First-principles data

Formula & System & Functional & Remark & Segregation energy from bulk Si0.5Ge0.5 [eV] & Segregation energy from bulk NiSi0.5Ge0.5 [eV] & ΔΦBn (doped − undoped) [eV] \\
\hline
Bi in place of Ge or Si at the interface of NiSi0.5Ge0.5(10-1) on Si0.5Ge0.5(111) & 0.94×10¹⁴ per cm² & r2SCAN & an idealized interface; this method failed its lab check & -0.92 & -0.98 & -0.02 \\